[rev-vdW-DF2] conversion of adsorbed Ir(cod) into adsorbed Ir(cyclo[CH2CH2CHCHCH2CHCHCH]) and adsorbed H on Ir(100), cod: 1,5-cyclooctadiene: C–H distance in the transition state, breaking bond = 1.54 Å, ν‡ (magnitude of the imaginary frequency, fixed slab) = 988 cm-1, net atomic Bader charges summed over the adsorbate in the transition state = 0.33 e, ZPE correction to the forward barrier = -0.20 eV
[r2SCAN+rVV10] polar orthorhombic (Pca21) HfO2 with Tb on 6.25% of the cation sites and compensating vacancies on 1.56% of the O sites, stress-free, one quasi-random Hf30Tb2O63 cell, uniform polarization reversal through the tetragonal structure (remark: the tetragonal structure is distorted): average relative displacement of anions and cations on polarization reversal = 0.537 Å, effective charge per anion over the polarization reversal path = -1.95 e
[r2SCAN-D4/SMD//B3LYP-D4] aqueous-phase scission of the Si-O linkage by F⁻ in the Si(CH3)F2-OSiH3 cluster representing a low-κ organosilicate dielectric, 3 further explicit waters, etchant at 1 mol/L, associative path (remark: this method missed its lab check; no saddle was found, so a constrained structure stands in for it): G(TS2) − G(separated reactants) for the Si–O bond-breaking step at 25 °C = 65.7 kJ mol⁻¹
[HSE06-D3(BJ)//r2SCAN+rVV10 with a ωB97M-V cluster correction] Si(100)-(2×1) surface with one NH2 and one H per dimer (all NH2 on the same side of the dimer row), etch step (*Si)2(*SiH)Si(NH2) + HCl(g) → (*Si)2SiCl(NH2) + *SiH2 (HCl breaking the Si-Si dimer bond), 1.18 nm² cell (remark: not checked against measurements): E_rxn (product minus isolated reactants) = -1.22 eV
[DFT-r2SCAN] B2 Hf1 (space group P6/mmm, #191), AlB2-type structure, in tension along [2-1-10], other stresses relaxed: lowest normal-mode frequency of a small supercell at tensile strain ε = 7.5% (centre-of-mass translations omitted, negative for an unstable mode) = 3.98 THz, lowest normal-mode frequency of a small supercell at tensile strain ε = 10% (centre-of-mass translations omitted, negative for an unstable mode) = 3.71 THz
[DFT-r2SCAN] Sn-doped GaN (P63mc, 1.39% of N sites substituted, 6.1×10²⁰ cm⁻³), periodic array of neutral dopants, at the undoped r2SCAN lattice, no spin-orbit coupling (remark: not checked against measurements): net magnetisation per impurity atom = 1 μB, local spin moment m_Sn = 0.29 μB, spin moment on the atoms adjacent to Sn = 0.16 μB
[binary-encounter-Bethe (BEB) theory on Hartree-Fock orbitals with an ωB97M-V threshold] gaseous SnCl3(OMe), name: trichloro(methoxo)tin (remark: this method missed its lab check): maximum total electron-impact ionization cross section = 15.8 Å²
[HSE06 on r2SCAN geometries] amorphous indium gallium zinc oxide with an atomic ratio of In:Ga:Zn = 5:1:6, O atom (bonded to 4 In; 3.16 Å from the defect) at an O vacancy with one H 2.7 Å away (charge -1; as H on metal; the missing O was bonded to 1 In, 1 Ga and 1 Zn; the metals nearest to the vacant site are Ga at 1.6 Å, Zn at 1.7 Å, In at 2.3 Å, Zn at 3.2 Å and Zn at 3.7 Å) (remark: such values missed their lab check; a learned potential made the glass; it may ionize in a larger cell; metals trap two of the electrons, and in HSE06 such forms are almost never as stable as charge +1): ¹⁷O quadrupole coupling constant (C_Q) = 3.81 MHz
[PBE0-D3(BJ)//ωB97X-D3(BJ)] silylation channel of the gas-phase VCl4 + SiH4 reaction leading to V(SiH3)Cl3 + HCl (remark: not checked against measurements): molar reaction enthalpy ΔrH at T = 298 K = 101.3 kJ mol⁻¹
[LAK on r2SCAN geometries] AlAs (F-43m) at a substitutional Si doping level of 6.8×10²⁰ cm⁻³ (Al-site dopant fraction x = 3.12%), periodic array of neutral dopants, at the undoped r2SCAN lattice, no spin-orbit coupling (remark: the same calculation in HSE06 missed its lab check): calculated change in Eg with doping (host-like valence edge to host-like conduction edge) = -0.028 eV
[rev-vdW-DF2//r2SCAN+rVV10] hexagonal La2O3(0001), initially bare, with 5.8 O per nm² each replaced by 2 Cl, reaction O(surface) + Cl2(g) → 2 Cl(surface) + 1/2 O2(g), 1.20 nm² cell (remark: not checked against measurements; a rebuilt layer, which a real surface needn't reach): avg. reaction energy, zero to current coverage = -1.92 eV
[binary-encounter-Bethe (BEB) theory on G0W0 levels//ωB97X-D3(BJ)] gaseous ZrCl(NMe2), name: chloro(dimethylamido)zirconium (remark: not checked against measurements; a ground state's spin is unsure): total EI cross section (50 eV) = 17.7 Å², total EI cross section (70 eV) = 18.2 Å², total EI cross section (100 eV) = 17.3 Å², total EI cross section (200 eV) = 13.4 Å², total EI cross section (500 eV) = 7.71 Å², total EI cross section (1000 eV) = 4.64 Å²
[r2SCAN+rVV10] hydroxylated α-Al2O3(0001), with 15.3 bridging OH per nm², band of the bend of CH bonded to two C and Ru (mixed with the bend of OH bonded to two Al; the 5th highest in wavenumber of 5 such; 5 modes per cell) at the reacting site after the step O-H* + Ru(EtCp)2 → O-Ru(EtCp)* + EtCpH, 1.4 nm² cell (remark: such values missed their lab check in r2SCAN+rVV10; the product may have lower forms): intensity-weighted harmonic frequency ΣI_iω_i/ΣI_i = 810 cm-1
[DFT-r2SCAN] Al1 Ru1 (space group Pm-3m, #221), suspended (111)-oriented film, 1.12 nm in thickness,, 13 atomic layers, both faces Al-terminated, 300 K, current along [10-1] (remark: not checked against measurements): electrical conductivity normalized to the bulk value for the same constant relaxation time = 0.219
[CCSD(T) with measured sublimation enthalpies and rev-vdW-DF2's formation energy of the solid] reaction 13 Al(CH3CH(CH2)CH3)3(g) + 3 [CuI]3(g) → Cu9Al4(s) + 9 Al(CH3CH(CH2)CH3)2I(g) + 21 CH3C(CH2)CH3(g) + 21/2 H2(g): heat of reaction at 298 K (ΔH) = 4.64 eV
[RPBE on rescaled r2SCAN geometries] Mo1 P1 (space group P-6m2, #187), C bound to the Mo vacancy (remark: not checked against measurements): log10 of the vacancy concentration per host atom required to trap 50% of the C at 100 °C = -21.5, log10 of the vacancy concentration per host atom required to trap 50% of the C at 400 °C = -12.0, log10 of the vacancy concentration per host atom required to trap 50% of the C at 800 °C = -7.6
[ωB97M-V/C-PCM//B3LYP-D4] aqueous Si-O bond scission in Si(NH2)2(OH)-OSiH3, a silicon oxynitride cluster, by HF in the presence of H3PO4, 3 further explicit waters, etchant at 1 mol/L, its parts already together, associative path (remark: this method missed its lab check; no saddle was found, so a constrained structure stands in for it): relative Gibbs energy of TS1 (Si-F formation, 25 °C, separated reactants taken as zero) = 9.5 kJ mol⁻¹
[r2SCAN on HSE06 geometries] cassiterite (SnO2), point defect Mn_Sn, charge 0, spin 3/2, about D2h symmetry, nucleus: Sn with 6 O at 2.05 to 2.09 Å, 3.67 Å from the atom with the most spin, mean of 4 alike (remark: the isotropic part lacks core polarization): isotropic ¹¹⁹Sn hyperfine coupling constant A_iso = -12.6 MHz, anisotropic ¹¹⁹Sn hyperfine coupling constant b (A∥ = a + 2b) = -0.91 MHz
[RPBE on r2SCAN geometries] OH-bearing amorphous InGaZnO4 in reconstructed form, with OH exchanged for Br at 0.9 per nm², recoil ejection of Br from the surface, kick along the outward normal to the Br atom, which has 1 Br-In bond to the surface and is outermost, 1.16 nm² cell at 0 K (remark: not checked against measurements; a learned potential made the glass): energy required to fully detach neutral Br without re-optimisation of any atomic positions = 3.29 eV
[r2SCAN+rVV10] (101) surface of α-cristobalite SiO2 with 4.9 Q³ silanols/nm², band of the bend of OH bonded to Si (one mode per cell) at the reacting site after the step O-HfCl3* + MeOH → O-HfCl2(OMe)* + HCl (earlier: HfCl4 binds at O-H and loses Cl as HCl), 1.6 nm² cell (remark: not checked against measurements; the product may have lower forms): infrared intensity I⊥ (per cell, field perpendicular to the surface plane) = 0.7 km/mol
[r2SCAN+rVV10] bare W(110) surface, surface W atom (bonded to 10 W, and to C of the adsorbate; level with the adsorbate-free surface's top heavy atom; one of 2 alike) beside the adsorbed product of the step AlMe2* → AlMe* + Me* (earlier: AlMe3 monomer dissociates at its bond to Me), coverage 0.88 per nm² (remark: the product may have lower forms): shortest W–W bond = 2.68 Å, longest W-W bond distance = 3.17 Å, tungsten–carbon bond distance to the adsorbate = 2.27 Å
[DFT-HSE06] wurtzite GaN (space group P63mc), Fe on Ga's site next to In on Ga's site, charge +1, spin 2, about Cs symmetry: total spin population on the Fe atoms = 3.79 electrons, total spin population on the Ga atoms = 0.14 electrons, total spin population on the In atoms = 0.01 electrons, total spin population on the N atoms = 0.07 electrons
[collision-limit rate theory on PW6B95-D3(BJ)//ωB97X-D3(BJ)] gas-phase reaction AlH2Cl + H2 → AlH3 + HCl (remark: the same calculation in ωB97M-V missed its lab check on rates; no saddle was found, and the real rate may be far lower): log10 of an upper bound on the high-pressure-limit rate coefficient in cm³ molecule⁻¹ s⁻¹ at 100 °C = -30.2, log10 of an upper bound on the high-pressure-limit rate coefficient in cm³ molecule⁻¹ s⁻¹ at 200 °C = -25.6, log10 of an upper bound on the high-pressure-limit rate coefficient in cm³ molecule⁻¹ s⁻¹ at 300 °C = -22.7, log10 of an upper bound on the high-pressure-limit rate coefficient in cm³ molecule⁻¹ s⁻¹ at 400 °C = -20.6
[DFT-r2SCAN] GaP (F-43m) at a substitutional Sn doping level of 3.9×10²⁰ cm⁻³ (Ga-site dopant fraction x = 1.56%), periodic array of neutral dopants, at the undoped r2SCAN lattice, no spin-orbit coupling (remark: not checked against measurements; one dopant per cell can't show mixed charge states): free-electron count per dopant = 1